Simulation summary

When CoCu (Cmmm) is calculated with PBEsol, the formation energy is 0.20 eV per atom. When EuGe2-type strontium digermanide is calculated with PBEsol, the formation energy is -0.60 eV per atom. When ScSi$_2$NbO$_8$ (I-4m2) is calculated with PBEsol (remark: doubtful: it includes the strain energy of another functional's geometry), the formation energy is -3.00 eV per atom. When TaRuCoAl (P4mm) is calculated with PBEsol, the formation energy is -0.50 eV per atom. When WMo$_3$S$_{12}$ (Pm) is calculated with r²SCAN+rVV10 (remark: doubtful: it includes the strain energy of another functional's geometry), the formation energy is -0.37 eV per atom. When InB$_3$N$_4$ (Imm2) is calculated with MACE-MPA-0 (machine-learned potential) (remark: doubtful: it includes the strain energy of another functional's geometry), the formation energy is -0.11 eV per atom. When Li5VO5 (C2/c) is calculated with PBE+U, the formation energy is -2.36 eV per atom. We ran PBE on Ta4NbCrC4 (C2/m) and found that its formation energy is -0.46 eV per atom. When PbGeO$_3$ (lead metagermanate) (R32) is calculated with MACE-MPA-0 (machine-learned potential), the formation energy is -1.34 eV per atom. We ran r²SCAN+D3(BJ)-ATM on ZrGeSi$_2$O$_8$ (Pm) and found that its formation energy is -2.71 eV per atom. We ran PBEsol on CuPbP$_2$ (I-42d) (remark: doubtful: it includes the strain energy of another functional's geometry) and found that its formation energy is 0.16 eV per atom. We ran PBE+SOC on SnSi$_2$Ge$_3$ (P3m1) (remark: doubtful: it includes the strain energy of another functional's geometry) and found that its formation energy is 0.11 eV per atom.